Calculated properties

We ran r²SCAN+rVV10 on cubic BAs(110) covered by tetragonal NbPd₃(112) and found that its shortest distance across the interface is 2.14 Å and its interface dipole Δ is -0.00875 eV.

When tetragonal Cu₂HgGeS₄(001) on top of cubic PtP₂(100) is calculated with r²SCAN+rVV10 with HSE06 band edges, the VBO (Cu₂HgGeS₄ − PtP₂) is 0.347 eV and the CBO (Cu₂HgGeS₄ − PtP₂) is -0.327 eV.

When a film of Hf₃Si₂ on Ge(111) is calculated with r²SCAN with HSE06 band edges, the n-type SBH is 0.671 eV and the p-type SBH is -0.0183 eV.

We ran r²SCAN+rVV10 on rhombohedral MgPSe₃(0001) covered by fcc Pt(111) (remark: this method failed a lab check: work of separation) and found that its W_sep is 1.20 J m⁻².

When δ-ZnCl₂(010) on top of trigonal BaSb₂O₆(11-20) is calculated with r²SCAN+rVV10 with HSE06 band edges, the VBO (ZnCl₂ − BaSb₂O₆) is 0.443 eV and the CBO (ZnCl₂ − BaSb₂O₆) is 1.15 eV.

When Tl on amorphous HfSiO4 is calculated with DFT-r2SCAN (remark: a learned potential made the glass; this method failed a lab check: effective work function on HfO₂), the EWF is 3.85 eV.

We ran r²SCAN+rVV10 on tetragonal GeO₂(100) covered by cubic NbC(100) and found that its shortest distance across the interface is 2.06 Å and its interface dipole Δ is -2.16 eV.

We ran r²SCAN with hybrid band edges on amorphous Y0.6Al0.4O1.29N0.14 on GaN (remark: a learned potential made the glass) and found that its valence-band offset ΔEv (hole barrier) is 0.212 eV.

When hexagonal Al₅C₃N(0001) on top of rock-salt NaI(110) is calculated with r²SCAN+rVV10 with HSE06 band edges, the VBO (Al₅C₃N − NaI) is 1.25 eV and the CBO (Al₅C₃N − NaI) is -0.920 eV.

When Zr in Ni at 550 K is calculated with DFT-r2SCAN, the grain boundary segregation free energy is -1.11 eV, the segregation energy at the most favourable site is -1.24 eV and the solute-induced volume change ΔV per solute atom is 9.91 Å³.

We ran r²SCAN+rVV10 with HSE06 band edges on SiC(110) [F-43m] on top of monoclinic ZnSiO₃(110) and found that its VBO (SiC − ZnSiO₃) is 1.98 eV and its CBO (SiC − ZnSiO₃) is -1.34 eV.

When rhombohedral GaF₃(01-12) on top of rhombohedral AlF₃(01-12) is calculated with r²SCAN+rVV10 with HSE06 band edges, the VBO (GaF₃ − AlF₃) is -0.289 eV and the CBO (GaF₃ − AlF₃) is -3.27 eV.

We ran r²SCAN+rVV10 on tetragonal Fe₂B(101) covered by CrB-type NiB(010) and found that its W_sep is 3.21 J m⁻², its shortest distance across the interface is 1.83 Å and its work function difference (NiB minus Fe₂B) is 0.990 eV.

We ran r²SCAN+rVV10 on cubic CuCl(110) covered by fcc Ag(111) (remark: this method failed a lab check: work of separation) and found that its W_sep is 0.931 J m⁻².

When Fm-3m GeTe(111) on P63/mmc Li3P(0001) is calculated with r²SCAN+rVV10 with HSE06 band edges, the VBO (GeTe − Li₃P) is 0.763 eV and the CBO (GeTe − Li₃P) is -0.240 eV.

We ran r²SCAN+rVV10 with HSE06 band edges on F-43m InSb(100) on Fm-3m MgO(100) and found that its VBO (InSb − MgO) is 3.26 eV and its CBO (InSb − MgO) is -3.34 eV.

We ran r²SCAN+rVV10 with HSE06 band edges on spinel MgIn₂S₄(100) on top of trigonal BaSb₂O₆(10-12) and found that its VBO (MgIn₂S₄ − BaSb₂O₆) is 2.58 eV and its CBO (MgIn₂S₄ − BaSb₂O₆) is 0.439 eV.

We ran a dielectric-dependent hybrid + spin-orbit coupling on the junction between BaSn₀.₂₅Ti₀.₇₅O₃ and K₀.₅Na₀.₅TaO₃ on K₀.₅Na₀.₅TaO₃(001) (remark: this method failed a lab check: barrier for electrons) and found that its CBO (K₀.₅Na₀.₅TaO₃ − BaSn₀.₂₅Ti₀.₇₅O₃) is 0.280 eV.

We ran r²SCAN+rVV10 on R-3m CdCN2(01-12) on I41/a CaWO4(001) and found that its W_sep is 0.549 J m⁻², its shortest distance across the interface is 2.38 Å and its interface dipole Δ is -0.141 eV.

We ran DFT-PBEsol on a (102)-oriented surface of BiCuOTe (space group P4/nmm) and found that its work function Φ is 4.06 eV.

When cubic TaN(100) covered by cubic TiN(100), fit 2 is calculated with r²SCAN+rVV10, the W_sep is 1.48 J m⁻², the shortest distance across the interface is 1.98 Å and the work function difference (TiN minus TaN) is -0.217 eV.

We ran r²SCAN+rVV10 on perovskite CaSnO₃(001) covered by cubic GaAs(110) and found that its W_sep is 1.32 J m⁻², its shortest distance across the interface is 1.96 Å and its interface dipole Δ is 1.16 eV.

We ran r²SCAN+rVV10 with HSE06 band edges on rhombohedral RbTbSe₂(10-14) on top of half-Heusler TaRuSb(110) (remark: 4f levels left out) and found that its VBO (RbTbSe₂ − TaRuSb) is -1.29 eV and its CBO (RbTbSe₂ − TaRuSb) is -0.00158 eV.

We ran r²SCAN+rVV10 on tetragonal VNi₃(101) covered by tetragonal MnPd(110) and found that its W_sep is 4.10 J m⁻², its shortest distance across the interface is 2.27 Å and its work function difference (MnPd minus VNi₃) is -0.418 eV.

When rhombohedral Al₂O₃(0001) covered by hexagonal Re(0001) is calculated with r²SCAN+rVV10, the shortest distance across the interface is 2.47 Å and the interface dipole Δ is 1.94 eV.

We ran r²SCAN+rVV10 on tetragonal ZnF₂(100) covered by hexagonal MoTe₂(0001) and found that its W_sep is 0.287 J m⁻², its shortest distance across the interface is 3.20 Å and its interface dipole Δ is -0.320 eV.

We ran r²SCAN+rVV10 on trigonal GaPO₄(10-10) covered by fcc Pt(111), fit 3 and found that its shortest distance across the interface is 2.04 Å and its interface dipole Δ is -1.53 eV.

We ran r²SCAN+rVV10 on cubic LaAlO₃(110) covered by hexagonal LaGa₂(0001) and found that its shortest distance across the interface is 2.50 Å and its interface dipole Δ is 0.461 eV.

We ran r²SCAN+rVV10 on orthorhombic GeS(001) covered by antifluorite Mg₂Si(110) and found that its W_sep is 0.687 J m⁻², its shortest distance across the interface is 2.33 Å and its interface dipole Δ is 0.152 eV.

When TiO₂(100) [P4₂/mnm] covered by rock-salt TbN(100) is calculated with r²SCAN+rVV10, the W_sep is 0.846 J m⁻², the shortest distance across the interface is 2.35 Å and the interface dipole Δ is -2.08 eV.

We ran r²SCAN+rVV10 on cubic KMgF₃(110) covered by orthorhombic MoO₃(100) and found that its W_sep is 0.235 J m⁻², its shortest distance across the interface is 2.72 Å and its interface dipole Δ is 0.130 eV.

When tetragonal CsAgO(100) covered by cubic ZnGa₂O₄(111) is calculated with r²SCAN+rVV10, the W_sep is 1.39 J m⁻², the shortest distance across the interface is 1.77 Å and the interface dipole Δ is 2.24 eV.